{"compound": "anhydrite (CaSO4)", "space_group": "Cmcm", "system": "(100) surface, 7.0 Å film", "method": "r2SCAN", "⟨dNN⟩ [angstrom]": 1.621, "z_max − z_min of the slab's atomic positions [angstrom]": 5.816, "separation of the closest pair of atoms [angstrom]": 1.455}
{"compound": "(100)-oriented CdZn2S2Se surface", "space_group": "I-4m2", "system": "slab thickness = 7.9 Å", "method": "r2SCAN", "⟨dNN⟩ [angstrom]": 2.351, "z_max − z_min of the slab's atomic positions [angstrom]": 6.343, "separation of the closest pair of atoms [angstrom]": 2.275}